With r2SCAN + Landauer transport, we obtain for the Σ65 (810)[001] symmetric tilt grain boundary in fcc Ir (remark: this method missed its lab check; may not be converged) a specific resistance of 0.415 fΩ m², a 1 − T̄ (T̄ = mean electron transmission probability) of 45.7 % and a Landauer conductance per unit area of 1.102 ×10¹⁵ S/m².
With LAK + Landauer transport, we obtain for the asymmetric 52.2° grain boundary (3 -4 0)/(2 -11 10) (Σ75) in bcc W (remark: the same calculation in r2SCAN missed its lab check) a specific resistance of 2.00 fΩ m², a ⟨R⟩ for electrons impinging from the (3 -4 0) grain of 58.8 %, a ⟨R⟩ for electrons impinging from the (2 -11 10) grain of 58.6 % and a Landauer conductance per unit area of 0.2929 ×10¹⁵ S/m².
With PBEsol + Landauer transport, we obtain for the Σ77 (8-23)[11-2] symmetric tilt grain boundary in fcc Rh (remark: the same calculation in r2SCAN missed its lab check; a lower structure may exist) a specific resistance of 0.291 fΩ m², a 1 − T̄ (T̄ = mean electron transmission probability) of 40.6 % and a Landauer conductance per unit area of 1.395 ×10¹⁵ S/m².
Calculations on the Mo/S/Mo sandwich with bcc (110) leads and an S coverage of 3.6 atoms/nm² (stack given from the bottom upwards, close-packed rows aligned) with LAK + Landauer transport (remark: the same calculation in r2SCAN missed its lab check on sharp joins of pure metals; an idealized interface) yield a specific resistance of 0.696 fΩ m², a 1 − T̄ (T̄ = mean electron transmission probability) of 43.7 % and a Landauer conductance per unit area of 0.6285 ×10¹⁵ S/m².
Calculations on the fcc-Cu Σ5 [001]/(310) STGB with PBEsol + Landauer transport (remark: the same calculation in r2SCAN missed its lab check) yield a specific resistance of 0.152 fΩ m², a 1 − T̄ (T̄ = mean electron transmission probability) of 14.8 % and a Landauer conductance per unit area of 0.9773 ×10¹⁵ S/m².